wurtzite ZnSe
functional: PBE+D3(BJ)
remark: doubtful: it includes the strain energy of another functional's geometry
energy relative to zinc blende: 6.96 meV atom⁻¹

2H-SiC [P63mc]
functional: PET-OMat-S+D3(BJ) (machine-learned potential)
energy relative to zinc blende: 11.07 meV atom⁻¹

wurtzite ZnS
functional: PBE+D3(BJ)
energy relative to zinc blende: 3.80 meV atom⁻¹